Calculated properties

Crystal, System, Theory, Remark, Result
w-aluminum nitride, "Be atom occupying an Al lattice site adjacent to a Hf atom occupying an Al lattice site, charge -1, spin 1/2, about C1 symmetry, nucleus: Al with 4 N at 1.87 to 1.90 Å, 5.36 Å from the atom with the most spin", DD-PBE0 on HSE06 geometries, -, quadrupole coupling eQVzz/h of ²⁷Al 2.43 MHz; net spin on the atom (in its Voronoi cell) 0.006 electrons
sapphire (aluminum oxide), "C atom occupying an Al lattice site adjacent to a Zn atom occupying an Al lattice site, charge +3, spin 3/2, about C3 symmetry, nucleus: Al with 6 O at 1.81 to 2.03 Å, 1.93 Å from the atom with the most spin, mean of 3 alike", HSE06 hybrid DFT, a state with opposed spins is lower; the ground state is unsure, quadrupole coupling eQVzz/h of ²⁷Al 4.80 MHz; field-gradient asymmetry η 0.79; net spin on the atom (in its Voronoi cell) -0.007 electrons; net s spin on the atom (in its PAW sphere) -0.003 electrons; net p spin on the atom (in its PAW sphere) -0.004 electrons; net d spin on the atom (in its PAW sphere) -0.001 electrons